Computed values

| formula | space group | case | method | remark | result |
|---|---|---|---|---|---|
| ordered Ba0.5Sr2.5MgAg2 | No. 139 | - | PBEsol | - | N(E) within ~0.4 eV of EF 0.778 states/eV per atom; arithmetic mean of the Voigt and Reuss shear moduli 12.91 GPa; E_Hill 33.43 GPa; maximum phonon frequency at Γ (simulation cell) 163.4 cm^-1; ΔH_mix relative to Ba3MgAg2 (P4/mmm) and Sr3MgAg2 (P4/mmm) 1.254 meV per atom; Hill-averaged Poisson ratio 0.295 |
| CuMn2Ge | No. 123 | - | r²SCAN | without LO-TO splitting | maximum zone-center phonon frequency (no LO-TO splitting) 288 cm^-1 |
| InBiSe | P21/m | - | LDA | - | cell volume per atom 30.5 Å³ per atom |
| LaGaSe2 | P21 | +1% biaxial strain in the (001) plane | r²SCAN | - | cell volume per atom 25.6 Å³ per atom |
| WMoAgCs3O8 | No. 156 | on the lattice of Cs3NaMoWO8 | DD-RSH-CAM | - | calculated Eg 7.95 eV |
| B4P2AsSb | No. 25 | - | GFN1-xTB (tight binding) | - | polycrystalline P-wave velocity 7.999 km/s; aggregate shear-wave velocity VS 4.957 km/s; Debye temperature from elastic wave velocities 687.0 K |
| Mo2TiCN2 | No. 156 | - | HSE06 | - | net spin moment 0.09 Bohr magnetons per atom |
| GaTlK2Se6 | No. 8 | - | PBEsol | - | Debye temperature from elastic wave velocities 155.3 K |
| ordered Cd2Sn0.5Ge0.5O4 | No. 12 | - | PBEsol | - | ΔEf -1.35 eV/atom |
| Al3Co2 | No. 164 | - | HISS | - | elastic stiffness c33 320.8 GPa; elastic stiffness c44 75.66 GPa; Hill-averaged Poisson ratio 0.281; polycrystalline P-wave velocity 7.375 km/s; aggregate shear-wave velocity VS 4.068 km/s; Debye temperature from elastic wave velocities 574.9 K |
| In2LiAsTe2 | No. 119 | - | LDA+SOC | - | compression modulus 37 GPa |
| SnMg2Te3 | No. 71 | - | LDA | - | arithmetic mean of the Voigt and Reuss shear moduli 28.47 GPa; E_Hill 72.23 GPa; Hill-averaged Poisson ratio 0.269; polycrystalline P-wave velocity 3.987 km/s; aggregate shear-wave velocity VS 2.243 km/s; Debye temperature from elastic wave velocities 248.0 K |
| MgMoN2 | P63/mmc | -4.5% biaxial strain in the (10-10) plane, other dimensions held | rSCAN | - | energy relative to the unstrained structure 91.42 meV per atom; mean biaxial stress (tension positive) -37.53 GPa |
| Ba2Lu2O5 | P4/mmm | - | mTASK | - | effective mass of electrons 0.69 m_e |
| Ga2InP3 | No. 21 | - | r2SCAN+rVV10+SOC | doubtful: it includes the strain energy of another functional's geometry | ΔEf -0.44 eV/atom |
| ZrCoBi | F-43m | - | PBEsol+DMFT | - | calculated Eg 0.80 eV |